DFT results

At the PBEsol (partly with r2SCAN force constants) + T-matrix and Boltzmann transport level, Cr incorporated on the Si sublattice (Cr_{Si}) in 3C-SiC (F-43m) (N_defect = 1e20 cm^-3, charge state +2, free-carrier scattering omitted) (remark: the same calculation in r2SCAN missed its lab check on dopants that give free carriers; the defect's scattering is probably a little low; may not be converged in the phonon mesh; from a small supercell, whose images affect the defect strongly) shows a κL (300 K, boundary MFP 20 nm) of 29.0 W m⁻¹ K⁻¹, a κL (300 K, boundary MFP 100 nm) of 64.6 W m⁻¹ K⁻¹ and a κL (300 K, boundary MFP 1000 nm) of 126 W m⁻¹ K⁻¹.
At the PBEsol (partly with r2SCAN force constants) + T-matrix and Boltzmann transport level, Si incorporated on the Ga sublattice (Si_{Ga}) in corundum-type Ga2O3 (charge state +1, free-carrier scattering neglected, defect concentration 1 × 10²⁰ cm⁻³, directionally averaged) (remark: the same calculation in r2SCAN missed its lab check on dopants that give free carriers; the defect's scattering is probably a little low) shows a κL (300 K, defect IFC perturbation only) of 14.6 W m⁻¹ K⁻¹.
According to r2SCAN + T-matrix and Boltzmann transport, C on Zn's site in wurtzite ZnO (P63mc) (charge +2, C relaxed off the site, no free-carrier scattering, 1e20 defects/cm³, averaged over directions) (remark: this method missed its lab check on dopants that give free carriers; the defect's scattering is probably a little low; rough, as an atom is too loosely held to be harmonic) has a κL (300 K, defect IFC perturbation only) of 16.0 W m⁻¹ K⁻¹.
According to r2SCAN + T-matrix and Boltzmann transport, Ru on In's site in zinc-blende InP (F-43m) (charge +1, no free-carrier scattering) (remark: this method missed its lab check on dopants that give free carriers; the defect's scattering is probably a little low) has a κ_lat(300 K) at a defect concentration of 1×10¹⁷ cm⁻³ of 64.1 W m⁻¹ K⁻¹, a κL at room temperature with 1 × 10¹⁸ defects/cm³ of 63.2 W m⁻¹ K⁻¹, a κL at room temperature with 1 × 10¹⁹ defects/cm³ of 56.4 W m⁻¹ K⁻¹, a lattice thermal conductivity κL (300 K, 1e20 defects/cm³) of 34.3 W m⁻¹ K⁻¹ and a 300 K lattice thermal conductivity at a defect density of 1E21 cm-3 of 16.0 W m⁻¹ K⁻¹.
According to PBEsol (partly with r2SCAN force constants) + T-matrix and Boltzmann transport, Cr incorporated on the Ga sublattice (Cr_{Ga}) in Ga1 In1 O4 Zn1 (R3m) (ordered cell, q = +1, 2 unpaired spins, no phonon-electron scattering, n_def = 1e20 cm⁻³, isotropic average) (remark: the same calculation in r2SCAN missed its lab check on dopants that give free carriers; leaves out scattering by the defect's spin or reorientation; the real, disordered material conducts heat much less well) has a LTC at room temperature with the defect modelled solely by its mass difference ΔM of 23.1 W m⁻¹ K⁻¹.
According to PBEsol (partly with r2SCAN force constants) + T-matrix and Boltzmann transport, N in an interstitial position (N_{i}) in diamond (C) (neutral charge state, 1 unpaired electron, defect concentration 1 × 10²⁰ cm⁻³) (remark: the same calculation in r2SCAN missed its lab check; leaves out scattering by the defect's spin or reorientation; from a small supercell, whose images affect the defect strongly) has a κL (300 K, boundary MFP 20 nm) of 65.1 W m⁻¹ K⁻¹, a κL (300 K, boundary MFP 100 nm) of 181 W m⁻¹ K⁻¹ and a κL (300 K, boundary MFP 1000 nm) of 393 W m⁻¹ K⁻¹.
At the r2SCAN + T-matrix and Boltzmann transport level, As on N's site in wurtzite AlN (P63mc) (charge +2, 2 unpaired electrons, no free-carrier scattering, averaged over directions) (remark: this method missed its lab check on dopants that give free carriers; the defect's scattering is probably a little low; leaves out scattering by the defect's spin or reorientation; rough, as it's largely extrapolated to long waves; rough, as its electronic state depends on the k-points) shows a 300 K lattice thermal conductivity at a defect density of 1E21 cm-3 of 22.2 W m⁻¹ K⁻¹.
According to r2SCAN + T-matrix and Boltzmann transport, Sb incorporated on the Ga sublattice (Sb_{Ga}) in α-GaN (neutral charge state, isotropic average) (remark: this method missed its lab check) has a κ_lat(300 K) at a defect concentration of 1×10¹⁷ cm⁻³ of 239 W m⁻¹ K⁻¹, a κL at room temperature with 1 × 10¹⁸ defects/cm³ of 230 W m⁻¹ K⁻¹, a κL at room temperature with 1 × 10¹⁹ defects/cm³ of 183 W m⁻¹ K⁻¹, a lattice thermal conductivity κL (300 K, 1e20 defects/cm³) of 87.3 W m⁻¹ K⁻¹ and a 300 K lattice thermal conductivity at a defect density of 1E21 cm-3 of 29.8 W m⁻¹ K⁻¹.
According to HSE06 (partly with r2SCAN force constants) + T-matrix and Boltzmann transport, the Si vacancy in diamond cubic Si (N_defect = 1e20 cm^-3, charge state +2, free-carrier scattering omitted) (remark: the same calculation in r2SCAN missed its lab check on dopants that give free carriers; the change in the bonds probably reaches beyond the atoms calculated; from a small supercell, whose images affect the defect strongly; a lower structure may have been missed; this charge state may not be the stable one; rough, as an atom is too loosely held to be harmonic) has a κL (300 K, boundary MFP 20 nm) of 12.2 W m⁻¹ K⁻¹, a κL (300 K, boundary MFP 100 nm) of 20.8 W m⁻¹ K⁻¹ and a κL (300 K, boundary MFP 1000 nm) of 27.3 W m⁻¹ K⁻¹.
At the r2SCAN + T-matrix and Boltzmann transport level, Sb incorporated on the Si sublattice (Sb_{Si}) in β-Si3N4 (P6_3/m) (N_defect = 1e20 cm^-3, charge state +1, free-carrier scattering omitted) (remark: this method missed its lab check on dopants that give free carriers; the defect's scattering is probably a little low; may not be converged in the phonon mesh; this method makes the pure crystal's conductivity far too high) shows an in-plane (⊥ c) lattice thermal conductivity at room temperature of 55.9 W m⁻¹ K⁻¹ and a lattice thermal conductivity along the c axis at room temperature of 102 W m⁻¹ K⁻¹.
At the HSE06 (partly with r2SCAN force constants) + T-matrix and Boltzmann transport level, Sn incorporated on the In sublattice (Sn_{In}) in bixbyite In2O3 (Ia-3) (S6 site of the In sublattice, net charge +1, ignoring scattering by free electrons and holes) (remark: the same calculation in r2SCAN missed its lab check on dopants that give free carriers; the defect's scattering is probably a little low) shows a κ_lat(300 K) at a defect concentration of 1×10¹⁷ cm⁻³ of 12.8 W m⁻¹ K⁻¹, a κL at room temperature with 1 × 10¹⁸ defects/cm³ of 12.8 W m⁻¹ K⁻¹, a κL at room temperature with 1 × 10¹⁹ defects/cm³ of 12.7 W m⁻¹ K⁻¹, a lattice thermal conductivity κL (300 K, 1e20 defects/cm³) of 12.6 W m⁻¹ K⁻¹ and a 300 K lattice thermal conductivity at a defect density of 1E21 cm-3 of 11.6 W m⁻¹ K⁻¹.
According to HSE06 (partly with r2SCAN force constants) + T-matrix and Boltzmann transport, In incorporated on the B sublattice (In_{B}) in zinc-blende BP (charge-neutral) (remark: the same calculation in r2SCAN missed its lab check; rough, as it's largely extrapolated to long waves; from a small supercell, whose images affect the defect strongly) has a 300 K lattice thermal conductivity at a defect density of 1E21 cm-3 of 40.9 W m⁻¹ K⁻¹.
At the PBEsol (partly with r2SCAN force constants) + T-matrix and Boltzmann transport level, B incorporated on the Mg sublattice (B_{Mg}) in rock-salt MgO (1E20 defects/cm3 of charge -1, B relaxes away from the ideal site, phonon scattering by carriers not included) (remark: the same calculation in r2SCAN missed its lab check on dopants that give free carriers; the defect's scattering is probably a little low) shows a κL (300 K, boundary MFP 20 nm) of 15.3 W m⁻¹ K⁻¹, a κL (300 K, boundary MFP 100 nm) of 22.4 W m⁻¹ K⁻¹ and a κL (300 K, boundary MFP 1000 nm) of 29.2 W m⁻¹ K⁻¹.
According to PBEsol (partly with r2SCAN force constants) + T-matrix and Boltzmann transport, Br incorporated on the O sublattice (Br_{O}) in α-Al2O3 (charge state +1, free-carrier scattering neglected, defect concentration 1 × 10²⁰ cm⁻³, directionally averaged) (remark: the same calculation in r2SCAN missed its lab check on dopants that give free carriers; the defect's scattering is probably a little low) has a κL (300 K, defect IFC perturbation only) of 30.2 W m⁻¹ K⁻¹.
At the r2SCAN + T-matrix and Boltzmann transport level, As on Hf's site in monoclinic HfO2 (P21/c) (charge -1, no free-carrier scattering, 1e20 defects/cm³, averaged over directions) (remark: this method missed its lab check on dopants that give free carriers; the defect's scattering is probably a little low; the host's anharmonic force constants fit less well than usual) shows a κL (300 K, boundary MFP 20 nm) of 4.92 W m⁻¹ K⁻¹, a κL (300 K, boundary MFP 100 nm) of 7.53 W m⁻¹ K⁻¹ and a κL (300 K, boundary MFP 1000 nm) of 10.4 W m⁻¹ K⁻¹.
According to PBEsol (partly with r2SCAN force constants) + T-matrix and Boltzmann transport, Ti on Ga's site in zinc-blende GaP (F-43m) (charge +1, no free-carrier scattering, 1e20 defects/cm³) (remark: the same calculation in r2SCAN missed its lab check on dopants that give free carriers; from a small supercell, whose images affect the defect strongly) has a LTC at room temperature with the defect modelled solely by its mass difference ΔM of 85.0 W m⁻¹ K⁻¹.